Computed values

Within PBEsol on HSE06 geometries, the (Li_i–Cd_Ga) defect complex in GaN (gallium nitride) (charge +1, spin 1/2, about Cs symmetry, nucleus: Ga with 4 N at 1.94 to 1.95 Å, 3.49 Å from the atom with the most spin) (remark: the isotropic part lacks core polarization) is found to have a ⁶⁹Ga isotropic hyperfine coupling of -16.5 MHz and a dipolar hyperfine coupling T(⁶⁹Ga) (A∥ = A_iso + 2T) of 0.71 MHz.